Relaxed structures from a DFT study of Cu substituting for Si at the Σ3 (111)[1-10] symmetric tilt grain boundary in fluorite NiSi2

They can include metastable forms and reference structures, such as a clean host or a free molecule. Learned potentials proposed many of the starting structures, and made any amorphous part.

A slab (CuNi70Si139), relaxed in r2SCAN with the first 14 atoms held:
210
Lattice="9.5214 -3.2983 0 7.6171 6.5966 0 0 0 43.03" pbc="T T F"
Si 1.901 0.006 20.323
Si 5.709 0.006 20.323
Si 9.518 0.006 20.323
Si 13.326 0.006 20.323
Si 7.613 3.304 20.323
Si 11.422 3.304 20.323
Si 15.231 3.304 20.323
Si 1.901 0.006 22.709
Si 5.709 0.006 22.709
Si 9.518 0.006 22.709
Si 13.326 0.006 22.709
Si 7.613 3.304 22.709
Si 11.422 3.304 22.709
Si 15.231 3.304 22.709
Si 1.921 0.017 6.49
Si 5.729 0.017 6.49
Si 9.538 0.017 6.49
Si 13.346 0.017 6.49
Si 7.633 3.315 6.49
Si 11.442 3.315 6.49
Si 15.251 3.315 6.49
Ni 9.536 -2.181 7.197
Ni 3.824 1.117 7.197
Ni 7.632 1.117 7.197
Ni 11.441 1.117 7.197
Ni 5.728 4.416 7.197
Ni 9.536 4.416 7.197
Ni 13.345 4.416 7.197
Si 3.824 -1.081 7.889
Si 7.632 -1.081 7.889
Si 11.441 -1.081 7.889
Si 5.728 2.217 7.889
Si 9.537 2.217 7.889
Si 13.345 2.217 7.889
Si 7.633 5.516 7.889
Si 9.534 -2.185 9.477
Si 3.821 1.113 9.477
Si 7.63 1.113 9.477
Si 11.438 1.113 9.477
Si 5.726 4.412 9.478
Si 9.534 4.412 9.477
Si 13.343 4.412 9.477
Ni 3.821 -1.086 10.259
Ni 7.63 -1.086 10.259
Ni 11.438 -1.086 10.259
Ni 5.725 2.213 10.259
Ni 9.534 2.213 10.259
Ni 13.342 2.213 10.259
Ni 7.63 5.511 10.259
Si 1.916 0.013 11.03
Si 5.724 0.013 11.03
Si 9.533 0.013 11.03
Si 13.341 0.013 11.03
Si 7.628 3.312 11.03
Si 11.437 3.312 11.03
Si 15.246 3.312 11.03
Si 3.814 -1.088 12.582
Si 7.623 -1.089 12.582
Si 11.431 -1.089 12.582
Si 5.719 2.21 12.582
Si 9.527 2.21 12.582
Si 13.336 2.21 12.582
Si 7.623 5.508 12.582
Ni 1.91 0.012 13.361
Ni 5.719 0.012 13.361
Ni 9.527 0.012 13.361
Ni 13.335 0.012 13.361
Ni 7.623 3.31 13.361
Ni 11.431 3.31 13.361
Ni 15.24 3.31 13.361
Si 9.526 -2.187 14.131
Si 3.813 1.111 14.131
Si 7.622 1.111 14.132
Si 11.43 1.111 14.131
Si 5.718 4.409 14.131
Si 9.526 4.409 14.131
Si 13.335 4.409 14.131
Si 1.903 0.008 15.706
Si 5.712 0.008 15.706
Si 9.52 0.008 15.706
Si 13.329 0.008 15.706
Si 7.616 3.307 15.706
Si 11.425 3.307 15.706
Si 15.233 3.307 15.706
Ni 9.52 -2.191 16.434
Ni 3.807 1.108 16.434
Ni 7.615 1.108 16.435
Ni 11.424 1.108 16.434
Ni 5.711 4.406 16.434
Ni 9.52 4.406 16.434
Ni 13.328 4.406 16.434
Si 3.807 -1.09 17.224
Si 7.616 -1.091 17.224
Si 11.424 -1.09 17.224
Si 5.711 2.208 17.224
Si 9.52 2.208 17.224
Si 13.328 2.208 17.224
Si 7.616 5.506 17.224
Si 9.518 -2.195 18.884
Si 3.805 1.103 18.884
Si 7.614 1.103 18.884
Si 11.422 1.103 18.884
Si 5.71 4.401 18.884
Si 9.518 4.401 18.884
Si 13.327 4.401 18.884
Ni 3.806 -1.096 19.45
Ni 7.614 -1.096 19.45
Ni 11.423 -1.095 19.449
Ni 5.71 2.203 19.449
Ni 9.518 2.203 19.449
Ni 13.327 2.203 19.449
Ni 7.614 5.501 19.45
Ni 3.807 -1.095 23.585
Ni 7.615 -1.096 23.586
Ni 11.423 -1.095 23.585
Ni 5.71 2.203 23.586
Ni 9.52 2.203 23.586
Ni 13.328 2.203 23.586
Ni 7.615 5.5 23.585
Si 9.52 -2.196 24.149
Si 3.806 1.103 24.149
Si 7.615 1.103 24.146
Si 11.424 1.103 24.149
Si 5.711 4.402 24.149
Si 9.52 4.402 24.149
Si 13.327 4.401 24.149
Si 3.808 -1.086 25.81
Si 7.616 -1.089 25.812
Si 11.421 -1.087 25.811
Si 5.709 2.21 25.812
Si 9.52 2.212 25.812
Si 13.328 2.21 25.812
Si 7.615 5.506 25.81
Ni 9.52 -2.193 26.602
Ni 3.802 1.112 26.602
Ni 7.615 1.11 26.599
Ni 11.424 1.111 26.603
Ni 5.709 4.408 26.603
Ni 9.523 4.412 26.602
Ni 13.328 4.408 26.603
Si 1.903 0.011 27.333
Si 5.708 0.012 27.321
Si 9.52 0.007 27.321
Si 13.327 0.011 27.329
Si 7.618 3.311 27.321
Si 11.425 3.309 27.329
Si 15.233 3.308 27.329
Si 9.523 -2.193 28.904
Si 3.803 1.114 28.905
Si 7.618 1.111 28.901
Si 11.426 1.11 28.906
Si 5.715 4.41 28.906
Si 9.527 4.414 28.904
Si 13.329 4.411 28.906
Ni 1.905 0.012 29.686
Ni 5.707 0.017 29.66
Ni 9.522 0.003 29.66
Ni 13.331 0.013 29.676
Ni 7.626 3.314 29.66
Ni 11.428 3.309 29.676
Ni 15.234 3.309 29.676
Si 7.611 -1.085 30.44
Si 5.721 2.214 30.44
Si 9.524 2.201 30.44
Si 3.811 -1.089 30.459
Si 11.427 -1.088 30.459
Si 13.332 2.21 30.461
Si 7.618 5.508 30.459
Si 1.909 0.01 32.032
Si 5.701 0.018 31.996
Si 9.528 -0.008 31.996
Si 13.338 0.011 32.014
Si 7.637 3.319 31.995
Si 11.428 3.306 32.014
Si 15.237 3.312 32.014
Ni 7.601 -1.079 32.745
Ni 5.738 2.222 32.745
Ni 9.528 2.185 32.744
Ni 3.813 -1.092 32.776
Ni 11.434 -1.089 32.777
Ni 13.335 2.21 32.776
Ni 7.62 5.509 32.777
Si 9.515 -2.181 33.552
Si 3.826 1.112 33.553
Si 7.621 1.109 33.559
Si 11.434 1.093 33.576
Si 5.728 4.419 33.577
Si 9.524 4.394 33.551
Si 13.318 4.411 33.577
Si 7.567 -1.064 35.111
Si 9.537 2.153 35.111
Si 13.336 2.213 35.145
Si 5.766 2.251 35.112
Si 3.775 -1.071 35.225
Si 11.44 -1.128 35.225
Si 7.656 5.538 35.224
Ni 9.408 -2.109 35.782
Ni 7.623 1.113 35.848
Ni 11.447 1.104 35.848
Ni 3.943 1.176 35.782
Ni 9.52 4.27 35.781
Ni 5.716 4.429 35.849
Ni 13.321 4.4 35.849
Cu 1.91 0.013 36.234
Si 5.718 0.007 36.544
Si 9.529 0.011 36.543
Si 3.831 3.306 36.541
Si 7.621 3.313 36.542
Si 11.42 3.296 36.541
Si 15.235 3.325 36.541
